Simulation summary

Experiment gives unstrained InSb (zincblende, F-43m) a band gap of 0.17 eV (300 K). LAK gives InSb in F-43m (on the lattice of GaSb) a calculated band gap of 1.19 eV.
r2SCAN meta-GGA predicts that tetragonal Al3PtCoNi in P4mm, no. 99 has a density of states within about 0.2 eV of the Fermi level of 0.449 states/eV per atom.
GW (G₀W₀@PBE) gives tetragonal AlTlSe2 in I4/mcm, no. 140 (under biaxial strain of +0.75% in the (100) plane) a calculated band gap of 1.14 eV.
GGA-PBE predicts that orthorhombic Pb2Cs2F3I3 in Pmm2, no. 25 has a volume of 42.2 Å³ per atom.
PBEsol+D3(BJ) predicts that trigonal Al4Te2SeS in P3m1, no. 156 (remark: doubtful: it includes the strain energy of another functional's geometry) has an energy of formation of -0.48 eV per atom.
MACE-MPA-0 (machine-learned potential) predicts that rhombohedral Al2YLaO6 in R32, no. 155 (under biaxial strain of -3% in the (10-10) plane) has a volume of 10.4 Å³ per atom.
GGA-PBE predicts that orthorhombic ZnCd2S3 in Imm2, no. 44 (at p = 1.5 GPa) (remark: without LO-TO splitting) has a top optical phonon of 310 cm⁻¹.
PBE+D3(BJ) predicts that Cu2ZnSnS4 in I-4 (+1.6% uniaxial strain along [001]) (remark: doubtful: the gap is so narrow that the bands may be crossed or inverted) has a calculated smallest direct gap of 0.069 eV.
MACE-MPA-0 (machine-learned potential) predicts that rhombohedral NbCrCSi in R3m, no. 160 (at p = 1.5 GPa) has a volume of 12.3 Å³ per atom.
WC gives cubic MgAu3 in Pm-3m, no. 221 an energy of formation of -0.42 eV per atom.
GGA-PBE predicts that orthorhombic Hf2SnSiO8 in Pmmm, no. 47 (remark: doubtful: it includes the strain energy of another functional's geometry) has an energy relative to the Immm order of 77.37 meV/atom.
PBE+D3 gives chalcopyrite lithium indium telluride an elastic constant C13 of 27.48 GPa, an elastic constant C33 of 45.55 GPa, an elastic constant C44 of 18.56 GPa, a Poisson's ratio (Hill average) of 0.320, a longitudinal speed of sound in a polycrystal of 3.240 km/s and a transverse speed of sound in a polycrystal of 1.669 km/s.
WC gives cubic BiFeSrBaO6 in F-43m, no. 216 (remark: doubtful: it includes the strain energy of another functional's geometry) an energy of formation of -2.02 eV per atom.
GGA-PBEsol predicts that an isolated sheet of Ge (germanium) (remark: without LO-TO splitting) has a top optical phonon of 338 cm⁻¹.
GGA-PBEsol predicts that rhombohedral CrW3O12 in R-3, no. 148 (lattice fixed to that of W3MoO12) (remark: doubtful) has a calculated band gap of 0.00 eV.
r2SCAN0 gives trigonal Al3P2As in P3m1, no. 156 (lattice fixed to that of Ga3P2As) a calculated band gap of 2.89 eV.